Simulation summary

Task: estimate the HSE06 hybrid DFT result for the (01-1) surface plane of Au1 F5 Pd1 [P-1, triclinic] (terminated by F over F and PdAuF, from the bulk band edges).
Answer: ionization potential 8.2 eV

Q: What does r2SCAN with HSE06 band edges give for P on S's site in zinc-blende CdS [F-43m] (in the growth that favours it most)?
A: The formation energy with Fermi level in mid gap is 1.24 eV.